Calculated properties

formula; case; theory; remark; effective correlation energy U [eV]
molecule of O2 occupying an interstice of a low-density amorphous InGaZnO4 network (mass density 5.24 g/cm³); next to a void, where at charge 0 it settles as molecular O2 in the triplet state, both O atoms lacking bonds to metal cations; HISS; "a learned potential made the glass; not checked against measurements, and a related check on crystals missed; one site in one model"; 0.02